Computed values

Calculations on the N-decorated V_O near the interface between SiO₂ and the polar Al₀.₂₅Ga₀.₇₅N surfaces (1.0 Å into the amorphous SiO2 from interface 1, the metal face, (0001), of Al0.25Ga0.75N against SiO2) with HSE06 hybrid DFT (remark: one site in one model; this method missed its lab check) yield a transition level above valence band of Al0.25Ga0.75N (+2/+1) of 0.63 eV, a transition level above valence band of Al0.25Ga0.75N (+1/0) of 1.67 eV and a transition level above valence band of Al0.25Ga0.75N (0/-1) of 2.64 eV.